{"compound": "a-Ga2O3", "system": "Ga atom (neighbours O at 1.86, 1.86, 1.89 and 1.90 Å; nearest metal Ga at 2.90 Å; 2.35 Å from the defect) at interstitial H (charge 0; as a hydroxyl; nearest metals Ga at 2.4 Å, Ga at 2.6 Å, Ga at 2.6 Å, Ga at 3.2 Å and Ga at 3.2 Å)", "method": "HSE06 on r2SCAN geometries", "remark": "not checked against measurements; a learned potential made the glass; this method's Ga and In couplings were 30 to 70% too small in two measured radicals; the isotropic part lacks core polarization; this form is never the stable one in HSE06", "isotropic ⁶⁹Ga hyperfine interaction A_iso [MHz]": 67.7, "smallest-magnitude ⁶⁹Ga A-tensor principal value [MHz]": 65.0, "intermediate-magnitude principal value of the ⁶⁹Ga hyperfine tensor [MHz]": 65.9, "principal value of A(⁶⁹Ga) with the largest magnitude [MHz]": 72.1}
{"compound": "a-InGaZnO4 (cooling rate 3 K/ps)", "system": "Ga atom (neighbours O at 1.81, 1.91 and 1.96 Å; nearest metal Zn at 3.05 Å; 1.8 Å from the defect) with the most spin in its sphere at an O vacancy (charge +1; the missing O was bonded to 2 Ga and 1 Zn; nearest metals Ga at 1.8 Å, Zn at 2.0 Å, Ga at 2.6 Å, Ga at 3.0 Å and Zn at 3.5 Å)", "method": "LAK on r2SCAN geometries", "remark": "not checked against measurements; a learned potential made the glass; the isotropic part lacks core polarization; this form is never the stable one in HSE06", "isotropic ⁶⁹Ga hyperfine interaction A_iso [MHz]": 2774, "smallest-magnitude ⁶⁹Ga A-tensor principal value [MHz]": 2697, "intermediate-magnitude principal value of the ⁶⁹Ga hyperfine tensor [MHz]": 2697, "principal value of A(⁶⁹Ga) with the largest magnitude [MHz]": 2927}
{"compound": "a-GaZnO (Ga:Zn = 5:1)", "system": "Ga atom (neighbours O at 1.84, 1.84, 1.86 and 1.88 Å; nearest metal Ga at 3.01 Å; 4.28 Å from the defect) at interstitial H (charge 0; as H on metal; nearest metals Zn at 1.8 Å, Zn at 2.3 Å, Ga at 2.5 Å, Ga at 2.9 Å and Ga at 3.1 Å)", "method": "LAK on r2SCAN geometries", "remark": "a learned potential made the glass; the isotropic part lacks core polarization; this form is never the stable one in HSE06", "isotropic ⁶⁹Ga hyperfine interaction A_iso [MHz]": 40.1, "smallest-magnitude ⁶⁹Ga A-tensor principal value [MHz]": 37.3, "intermediate-magnitude principal value of the ⁶⁹Ga hyperfine tensor [MHz]": 37.5, "principal value of A(⁶⁹Ga) with the largest magnitude [MHz]": 45.5}
{"compound": "a-InGaO (In:Ga = 1:5)", "system": "Ga atom (neighbours O at 1.80, 1.83, 1.88 and 1.89 Å; nearest metal Ga at 3.05 Å; 4.66 Å from the defect) at an O vacancy (charge +1; the missing O was bonded to 3 Ga; nearest metals Ga at 1.8 Å, Ga at 1.8 Å, Ga at 2.1 Å, Ga at 3.6 Å and Ga at 3.7 Å)", "method": "HSE06 on r2SCAN geometries", "remark": "not checked against measurements; a learned potential made the glass; this method's Ga and In couplings were 30 to 70% too small in two measured radicals; the isotropic part lacks core polarization; this form is never the stable one in HSE06", "isotropic ⁶⁹Ga hyperfine interaction A_iso [MHz]": 79.2, "smallest-magnitude ⁶⁹Ga A-tensor principal value [MHz]": 76.8, "intermediate-magnitude principal value of the ⁶⁹Ga hyperfine tensor [MHz]": 77.3, "principal value of A(⁶⁹Ga) with the largest magnitude [MHz]": 83.3}
{"compound": "a-GaZnO (Ga:Zn = 2:1)", "system": "Ga atom (neighbours O at 1.85, 1.86 and 1.92 Å; nearest metal Ga at 3.02 Å; 1.77 Å from the defect) with the most spin in its sphere at an O vacancy (charge +1; the missing O was bonded to 2 Ga and 2 Zn; nearest metals Ga at 1.8 Å, Zn at 2.1 Å, Ga at 2.4 Å, Zn at 2.5 Å and Ga at 3.4 Å)", "method": "HSE06 on r2SCAN geometries", "remark": "not checked against measurements; a learned potential made the glass; this method's Ga and In couplings were 30 to 70% too small in two measured radicals; the isotropic part lacks core polarization; this form is never the stable one in HSE06", "isotropic ⁶⁹Ga hyperfine interaction A_iso [MHz]": 3110, "smallest-magnitude ⁶⁹Ga A-tensor principal value [MHz]": 3028, "intermediate-magnitude principal value of the ⁶⁹Ga hyperfine tensor [MHz]": 3029, "principal value of A(⁶⁹Ga) with the largest magnitude [MHz]": 3272}
{"compound": "amorphous In-Ga-Zn-O (In:Ga:Zn = 2:1:3)", "system": "Ga atom (neighbours O at 1.81, 1.84 and 1.86 Å; nearest metal Zn at 2.88 Å; 1.84 Å from the defect) with the most spin in its sphere at an O vacancy (charge +1; the missing O was bonded to 1 Ga and 3 Zn; nearest metals Ga at 1.8 Å, Zn at 1.9 Å, Zn at 2.4 Å, Zn at 2.4 Å and Zn at 3.3 Å)", "method": "HSE06 on r2SCAN geometries", "remark": "not checked against measurements; a learned potential made the glass; it may ionize in a larger cell; this method's Ga and In couplings were 30 to 70% too small in two measured radicals; the isotropic part lacks core polarization; this form is never the stable one in HSE06", "isotropic ⁶⁹Ga hyperfine interaction A_iso [MHz]": 928, "smallest-magnitude ⁶⁹Ga A-tensor principal value [MHz]": 873, "intermediate-magnitude principal value of the ⁶⁹Ga hyperfine tensor [MHz]": 877, "principal value of A(⁶⁹Ga) with the largest magnitude [MHz]": 1034}